Computed values

Formula & Symmetry & Theory & Density of states within about 0.2 eV of the Fermi level [states/eV per atom] & Shear modulus (Hill average) [GPa] & Young's modulus (Hill average) [GPa] & Poisson's ratio (Hill average) & Longitudinal speed of sound in a polycrystal [km/s] & Transverse speed of sound in a polycrystal [km/s] \\
\hline
MgZr3O & No. 63 & r²SCAN & 0.555 & 68.35 & 169.5 & 0.240 & 5.955 & 3.483 \\